Simulation summary

r2SCAN gives Al4As3P (space group P3m1) a mean atomic volume of 22.3 A^3/atom.

r²SCAN+rVV10 predicts that TaCs3Se4 (space group Pnma, #62) has a mean atomic volume of 38.8 A^3/atom.

r²SCAN+rVV10 predicts that HfLuH4 (space group P4/mmm, #123) has a mean atomic volume of 9.3 A^3/atom.

r2SCAN gives ScMgRbF6 (space group F-43m, #216) a mean atomic volume of 14.6 A^3/atom.